Simulation summary

formula	symmetry	system	functional	volume [Å³ per atom]
GaSb3O6	Cc	no spin	r2SCAN+U+rVV10	15.0